Simulation summary

1. free-standing SnO2 in the rutile structure (P42/mnm, (101) slab, thickness = 6 cation layers), each surface carrying 1 added HCl per 27 Å²: r²SCAN+rVV10 (remark: not checked against measurements) surface stress along the cell's 4.75 Å edge (positive if tensile) -0.14 N/m, surface stress perpendicular to the cell's 4.75 Å edge (positive if tensile) 0.98 N/m, magnitude of the shear surface stress along the cell's 4.75 Å edge 1.30 N/m